Ti₃O (P3̄1c) by r2SCAN → relative change in cell parameter a (%) for a relative volume change of 1% 0.35, per cent change in c-axis length for a unit-cell volume change of 1 per cent 0.30
LaAg(CO₃)₂ (C2/c), holes by HSE06 + SOC (remark: The holes are so heavy that they may hop rather than move in bands, which the calculation assumes) → Seebeck coefficient α for a doping density of 1e+18/cm³ at 900 K 831 μV/K, Seebeck coefficient α for a doping density of 1e+19/cm³ at 900 K 632 μV/K, Seebeck coefficient α for a doping density of 1e+20/cm³ at 900 K 433 μV/K, Seebeck coefficient α for a doping density of 1e+21/cm³ at 900 K 230 μV/K
Ca₃Fe₂N₄ (Imm2), T = 300 K by r2SCAN → median v_g of heat-carrying phonons along the direction of lowest κ 2.0 km s⁻¹, median relaxation time τ of the heat carriers in the most thermally resistive direction 3.6 ps
Rb2Ga2P2S9 (Pmn21) by r2SCAN+rVV10 and r2SCAN → maximum e_33 over all directions 0.06 C m⁻², hydrostatic charge coefficient d_h (absolute value) 0.5 pC/N, square of the maximum thickness-mode electromechanical coupling factor 0.3 %, maximum e_31,f 0.15 C m⁻², max. energy harvesting FoM 0.39 GPa
SrSnF₆ (Fm3̄m), holes by r2SCAN + SOC (remark: The holes are so heavy that they may hop rather than move in bands, which the calculation assumes) → Seebeck coefficient α for a doping density of 1e+18/cm³ at 300 K 850 μV/K, Seebeck coefficient α for a doping density of 1e+19/cm³ at 300 K 652 μV/K, Seebeck coefficient α for a doping density of 1e+20/cm³ at 300 K 454 μV/K, Seebeck coefficient α for a doping density of 1e+21/cm³ at 300 K 255 μV/K
NaCdPO₄ (Pnma) by r2SCAN → Na rms displacement from equilibrium along a, ⟨u_a²⟩^(1/2), at 298 K 0.135 Å, rms vibrational amplitude of Na in the b direction at 298 K 0.111 Å, u_rms of Na along c at 298 K 0.103 Å, Cd rms displacement from equilibrium along a, ⟨u_a²⟩^(1/2), at 298 K 0.081 Å, rms vibrational amplitude of Cd in the b direction at 298 K 0.084 Å, u_rms of Cd along c at 298 K 0.090 Å
ordered MnGa₀.₅Al₀.₅ (Pmmm) by r2SCAN (remark: without LO-TO splitting) → highest phonon wavenumber at q = 0 (without LO–TO splitting) 306 1/cm
VO (Pmmn), at 300 K by r2SCAN+U → κ_L ∥ a (within one 100 nm grain) 39 W m-1 K-1, intragrain lattice thermal conductivity along b for a grain size of 100 nm 31 W m-1 K-1, lattice contribution to the thermal conductivity along c within one grain of size 100 nm 27 W m-1 K-1
Y₃Ag₃TeS₈ (R3̄m) by r2SCAN → specific isochoric heat capacity c_v at T = 298 K 0.362 J/g·K
PbMgF6 (R-3), electrons by r2SCAN + SOC → Seebeck coefficient α for a doping density of 1e+18/cm³ at 600 K -563 μV/K, Seebeck coefficient α for a doping density of 1e+19/cm³ at 600 K -366 μV/K, Seebeck coefficient α for a doping density of 1e+20/cm³ at 600 K -180 μV/K, Seebeck coefficient α for a doping density of 1e+21/cm³ at 600 K -54 μV/K
LiGaAs₂O₇ (C2), electrons by HSE06 + SOC → Seebeck coefficient α for a doping density of 1e+18/cm³ at 300 K -372 μV/K, Seebeck coefficient α for a doping density of 1e+19/cm³ at 300 K -185 μV/K, Seebeck coefficient α for a doping density of 1e+20/cm³ at 300 K -54 μV/K
NaTlS2 (R-3m) by r2SCAN → highest lattice vibrational frequency 278 1/cm, maximum longitudinal phonon frequency at the Gamma point 274 1/cm, average phonon frequency ⟨ω⟩ 151 1/cm, T_D derived from the average phonon frequency 290 K, widest gap in the phonon density of states 0 1/cm, zero-point energy 28.1 meV per atom